## GaHgTeI, 2D form
LDA results
computed largest eigenvalue gap in the neighborhood of the Fermi level: 1.425 eV
computed ε(lowest unoccupied) − ε(highest occupied): 1.425 eV